[B3LYP-D4/C-PCM] reaction of the OH⁻ anion with Sn(OH)3–OSn(OH)3 (model compound for SnO2) that cleaves the Sn–O linkage in water, no further explicit waters, etchant at 1 mol/L, hydrolysis (remark: this method missed its lab check; the metal has fewer neighbors than in many solids, so may react far more easily than its film; the metal may hold too few waters; with so few waters the separated reactants lie too high, so the etchant seems too reactive; ωB97M-V's barriers on metals are below measured ones; forms with a further bridge, which can be much lower, were left out): Gibbs energy rise at 25 °C (between the two points that set ωB97M-V's barrier) = 80.2 kJ/mol
[B3LYP-D4/C-PCM] rupture of the Si–N linkage upon HF2⁻ attack on Si(NH2)2F–NHSiH3 (a molecular model of silicon nitride) in aqueous media, 2 additional explicit H₂O, etchant at 1 mol L⁻¹, associative reaction path (remark: this method missed its lab check; probably overstates the barrier, as another protonated group would leave first; ωB97M-V's Si-N barriers are far below those from measured etch rates): Gibbs energy rise at 25 °C (between the two points that set ωB97M-V's barrier) = 62.5 kJ/mol
[B3LYP-D4/C-PCM] aqueous oxidation of the Si-C bond of SiF3-CH3 (a cluster model of a low-k organosilicate) by H2O2 with F⁻, 1 mol dm⁻³ preassociated etchant, 3 further water molecules treated explicitly, oxidation in more than one elementary step (remark: this method missed its lab check): Gibbs energy rise at 25 °C (between the two points that set ωB97M-V's barrier) = 119.1 kJ/mol
[B3LYP-D4/C-PCM] aqueous-phase oxidation of GeH2(OH)-SiH3 (a cluster representing SiGe) at the Ge-Si bond by the HO2⁻ ion, stepwise oxidative pathway, 1 M etchant, 3 added explicit waters (remark: this method missed its lab check; ωB97M-V's barriers for Ge and SiGe are far above those from measured etch rates): Gibbs energy rise at 25 °C (between the two points that set ωB97M-V's barrier) = 36.5 kJ/mol
[B3LYP-D4/C-PCM] the aqueous cleavage of the Si-O bond of Si(OH)3-OSiH3 (a cluster model of SiO2) by HCl, 3 further explicit waters, etchant at 1 mol/L, its parts already together, associative path (remark: this method missed its lab check): Gibbs energy rise at 25 °C (between the two points that set ωB97M-V's barrier) = 99.1 kJ/mol
[B3LYP-D4/C-PCM] Hf–N bond-breaking reaction of Hf(OH)3-NHHf(OH)3 (a cluster representing an oxidized hafnium nitride surface) with F⁻ in water, 1 M etchant, 3 more waters treated explicitly, bond from the metal to the incoming group forms first (remark: this method missed its lab check; the metal has fewer neighbors than in many solids, so may react far more easily than its film; the metal may hold too few waters; ωB97M-V's barriers on metals are below measured ones; forms with a further bridge, which can be much lower, were left out): Gibbs energy rise at 25 °C (between the two points that set ωB97M-V's barrier) = 61.8 kJ/mol
[B3LYP-D4/C-PCM] aqueous Si(OH)F2-OSiH3 + HF reaction (Si–O cleavage, SiO2 cluster model), 3 additional explicit H₂O, etchant at 1 mol L⁻¹, associative reaction path (remark: this method missed its lab check): Gibbs energy rise at 25 °C (between the two points that set ωB97M-V's barrier) = 37.7 kJ/mol
[B3LYP-D4/C-PCM] HF-induced Si–Si bond scission in the silicon model cluster Si(SiH3)F2–SiH3 in the aqueous phase, 4 additional explicit H₂O, etchant at 1 mol L⁻¹, associative reaction path (remark: this method missed its lab check): Gibbs energy rise at 25 °C (between the two points that set ωB97M-V's barrier) = 92.0 kJ/mol